Calculated properties

Q: What does DFT (LDA) give for Ag$_{2}$SiTeO$_{6}$ (R3, no. 146)?
A: The lattice constant a is 4.967 Å and the lattice constant c is 16.59 Å.

Task: estimate the DFT-PBEsol result for the TiTaSi$_{4}$ (010) surface (Amm2, no. 38) (film thickness 7.1 Å).
Answer: mean distance to the nearest neighbour 2.468 Å, distance between the film's outermost nuclei 5.809 Å and shortest distance between two atoms 2.369 Å

Q: What does DFT-PBEsol give for FePdNi (Imm2, no. 44)?
A: The lattice constant a is 2.627 Å, the lattice constant b is 3.501 Å, the lattice constant c is 7.978 Å, the density is 9.999 g/cm³, the mean distance to the nearest neighbour is 2.527 Å and the shortest distance between two atoms is 2.495 Å.

Q: What does PET-OMAD-S (machine-learned potential) give for HfZrC2 (P4/mmm)?
A: The formation energy is -0.97 eV/atom.

Task: estimate the DFT-PBE result for Ti$_{4}$N$_{4}$SO (Cm, no. 8).
Answer: mean distance from O to its 2 nearest neighbours 1.832 Å and mean distance from S to its 2 nearest neighbours 2.291 Å

Q: What does DFT-PBE give for the orthorhombic platinum silicide (100) surface (Pnma, no. 62) (film thickness 11.2 Å)?
A: The work function is 5.04 eV.
Experiment gives PtSi (Pnma) a work function of 5.4 eV (300 K).

Q: What does DFT-PBEsol give for a zinc dopant on a scandium site (Zn$_\text{Sc}$) in a sheet of ScSbTe$_{3}$ (on 1 of 4 sublattice sites) (remark: doubtful)?
A: The work function is 5.33 eV.

Q: What does HSE06@PBE give for the zinc-blende aluminum antimonide (110) surface (film thickness 8.7 Å)?
A: The computed smallest direct gap is 1.897 eV.
Measurements on bulk AlSb (F-43m) find a smallest direct gap of 2.2 eV (Gamma-point gap).